DFT results

Sb2STe2 [#10], +1% uniaxial deformation along [010]
functional: B3PW91
onset of strong absorption (10 per μm): 1.453 eV
reflectance at 589 nm: 60.36 %
refractive index at 589 nm: 6.290
extinction coefficient at 589 nm: 3.214
refractive index at 193 nm: 1.019
extinction coefficient at 193 nm: 1.827

CH4 [I-43m]
functional: rev-vdW-DF2
onset of strong absorption (10 per μm): 8.144 eV
reflectance at 589 nm: 3.330 %
refractive index at 589 nm: 1.446
extinction coefficient at 589 nm: 0.000
refractive index at 193 nm: 1.593
extinction coefficient at 193 nm: 0.000

AlAgSe2 [#115], +1.5% (001) biaxial strain
functional: HSEsol
onset of strong absorption (10 per μm): 3.477 eV
reflectance at 589 nm: 19.90 %
refractive index at 589 nm: 2.606
extinction coefficient at 589 nm: 0.099
refractive index at 193 nm: 2.507
extinction coefficient at 193 nm: 1.615
measured: unstrained AlAgSe2 (chalcopyrite, I-42d): refractive index = 2.47

Na2CdGeS4 [Pmn21]
functional: HSE06
onset of strong absorption (10 per μm): 4.296 eV
reflectance at 589 nm: 12.78 %
refractive index at 589 nm: 2.113
refractive index at 193 nm: 2.478
extinction coefficient at 193 nm: 0.915